Computed values

MAB phase manganese aluminum boride
functional: DFT-r2SCAN
lowest antisite pair formation energy: 1.81 eV

tetragonal Ni$_{9}$Mn$_{2}$W (P4/mmm, no. 123)
functional: DFT-r2SCAN
formation energy from the elements: -0.1 eV atom⁻¹

Li2CdGeS4 (Pmn21)
functional: DFT-HSE06
calculated band-gap energy: 3.5 eV
experimental value: optical gap 3.1 eV (diffuse-reflectance spectroscopy)

Na3Mo2N5 (I41)
functional: DFT-r2SCAN
ρ$_{calc}$: 3.54 g/cm3
E$_{hull}$ (compound itself excluded from the hull): 1 meV atom⁻¹
cohesive energy: 4.36 eV atom⁻¹

monoclinic BeGd$_{2}$EuO$_{5}$ (P2$_{1}$/c, no. 14), (100) slab
functional: DFT-r2SCAN
E$_{surf}$: 1.1 J/m^2

monoclinic Te$_{3}$Se (C2/m, no. 12)
functional: r²SCAN+rVV10
magnetization M: 0.0 μB/atom

tetragonal SnCd$_{4}$Mg$_{11}$Te$_{16}$ (I$\bar{4}$2m, no. 121)
functional: HSEsol
average volume per atom: 34 A^3/atom

hexagonal Sn$_{6}$SiO$_{8}$ (P6$_{3}$mc, no. 186)
functional: DFT-r2SCAN
self-trapping energy for holes: 0.30 eV
self-trapped hole level depth: 0.82 eV

rhombohedral MoMn$_{7}$Li$_{16}$Te$_{8}$O$_{48}$ (R3, no. 146)
functional: DFT-HSE06
maximum local magnetic moment: 3.08 Bohr magnetons
saturation magnetic polarisation J$_{s}$: 0.35 T
energy gain of the FM state over the most stable alternative spin configuration: 4 meV per magnetic atom

Hf3Al3C (Fd-3m)
functional: DFT-r2SCAN
average volume per atom: 16 A^3/atom

cubic hafnium oxysulfide (P2$_{1}$3, no. 198)
functional: DFT-r2SCAN
hydrogenic donor ionization energy E$_{D}$: 76.8 meV
effective Bohr radius of a hydrogenic donor: 6.18 angstrom
static permittivity ε$_{s}$ in the screened Coulomb potential of a point charge: 15.3

α-quartz SiO2 (P3221)
functional: DFT-r2SCAN
ε$_{∞}$: 2.38
lowest optical phonon frequency ω$_{opt}$(Γ): 129 1/cm
ω$_{max}$(Γ) with LO–TO splitting: 1243 1/cm
experimental value: electronic permittivity 2.4 (α-quartz)

hexagonal BiRh$_{36}$Ni$_{23}$La$_{12}$ (P$\bar{6}$m2, no. 187)
functional: DFT-r2SCAN
calculated band-gap energy: 0.0 eV

tetragonal Th$_{5}$SbTe$_{4}$ (P4/mmm, no. 123)
functional: r²SCAN+rVV10
ρ$_{calc}$: 10.47 g/cm3
E$_{hull}$ (compound itself excluded from the hull): 13 meV atom⁻¹
cohesive energy: 5.68 eV atom⁻¹
density of states at the Fermi energy: 0.49 per eV per atom

hexagonal NbTa$_{3}$CaO$_{11}$ (P6$_{3}$22, no. 182)
functional: DFT-r2SCAN
magnetization M: 0.0 μB/atom

rhombohedral GaPd$_{3}$Li$_{4}$ (R$\bar{3}$m, no. 166), (01$\bar{1}$2) slab
functional: DFT-r2SCAN
E$_{surf}$: 1.1 J/m^2

Tb3NbO7 (C2221), (011) surface
functional: G0W0@r²SCAN, with the vacuum from r²SCAN
remark: 4f levels left out
G0W0 electron affinity of the most stable surface: 2.63 eV
G₀W₀ ionization energy (IE) of the lowest-energy facet: 7.48 eV

tetragonal HfScSb (P4/nmm, no. 129)
functional: DFT-r2SCAN
formation energy from the elements: -0.8 eV atom⁻¹

tetragonal GaBe$_{2}$CuTe$_{4}$ (I$\bar{4}$2m, no. 121)
functional: HSEsol
average volume per atom: 24 A^3/atom

tetragonal Zn$_{9}$Au$_{2}$Ho (I4$_{1}$/amd, no. 141), (001) slab
functional: DFT-r2SCAN
work function φ: 4.4 eV

cubic BeCd$_{3}$Te$_{4}$ (P$\bar{4}$3m, no. 215)
functional: evGW0 from r²SCAN
minimum vertical QP gap in eigenvalue-only self-consistent GW with fixed W (evGW0): 2.48 eV

tetragonal SnLaO (P4/nmm, no. 129)
functional: DFT-r2SCAN
bulk modulus: 67 GPa

orthorhombic ordered FeGa$_{0.2}$Al$_{0.8}$ (Pmmm, no. 47)
functional: DFT-r2SCAN
average volume per atom: 13 A^3/atom

YSc7Hf16N16 (Fmmm), no spin
functional: DFT-r2SCAN
ρ$_{calc}$: 10.17 g/cm3
cohesive energy: 6.85 eV atom⁻¹
density of states at the Fermi energy: 0.438 per eV per atom